compound, space group, system, measured, functional, remark, Γ-point LO phonon wavenumber [cm^-1]
hübnerite (manganese(II) tungstate), -, -, -, r2SCAN+D4, the highest of several in any direction; with HSE06's ε∞, 883
1T-ZrS2, P-3m1, -, -, HSEsol, the highest of several in any direction, 363
rock salt thulium(II) telluride, -, explicit 4f valence electrons, zone-centre LO phonon = 146 cm⁻¹ (IR reflectivity), LDA, "the same as its TO mode, since it is a metal in this method", 139
YbTe, Fm-3m, -, zone-centre LO phonon = 145 cm⁻¹ (IR), RPBE, "the same as its TO mode, since it is a metal in this method", 99.8
Li2ZrF6, P-31m, -, -, r²SCAN, the highest of several in any direction, 633
spinel zinc gallium oxide, -, -, -, BLYP, the highest of several, 604
cubic perovskite strontium titanium oxide, -, -, -, r²SCAN, the highest of several, 772
alpha-MoO3, Pnma, -, -, BLYP, it relaxed far from the starting structure; the highest of several in any direction, 1004
ZrS₃ (zirconium trisulphide), "P2₁/m, monoclinic", -, -, GGA-PBE, the highest of several in any direction, 520
calcite-type ferric borate, -, -, -, "r2SCAN+U, with HSE06's ε∞", the highest of several in any direction, 1358
cubic tricobalt tetraoxide, -, -, -, r2SCAN+rVV10, the highest of several; with HSE06's ε∞, 718
pyrochlore yttrium dititanate, -, -, -, PBE0, the highest of several, 749
CoTiO₃ (cobalt metatitanate), "R3̄, rhombohedral", -, -, B3LYP, the highest of several in any direction, 756
spinel CdCr2O4, Fd-3m, -, -, r²SCAN, the highest of several; with HSE06's ε∞, 688
cubic silicon diphosphate, "Pa3̄, cubic", -, -, r2SCAN0, the highest of several, 1393
scheelite-type calcium molybdenum oxide, -, -, -, r²SCAN, the highest of several in any direction, 916
YVO4, I41/amd, -, -, HSE, the highest of several in any direction, 991
BaMnO₃ (barium manganese trioxide), "P6₃mc, hexagonal", -, -, r2SCAN+D3, the highest of several in any direction; with HSE06's ε∞, 699
α′-gallium sesquisulfide, "Cc, monoclinic", -, "Ga2S3 (γ, F-43m): zone-centre LO phonon = 10.8 THz (298 K, infrared reflectivity)", HSE06+D3, the highest of several in any direction, 446
Aurivillius-phase strontium bismuth niobium oxide, "Cmc2₁, orthorhombic", -, -, r2SCAN+rVV10, the highest of several in any direction, 894
Sc₃CrO₆, "R3̄, rhombohedral", -, -, r2SCAN+D4, the highest of several in any direction; with HSE06's ε∞, 762
Li3NiCoMnO6, C2, -, -, HSEsol, the highest of several in any direction, 730
tetragonal Na3SbS4, P-421c, -, -, LDA, the highest of several in any direction, 391
pyrope (Mg₃Al₂Si₃O₁₂), -, -, -, PBE+D3, the highest of several, 1026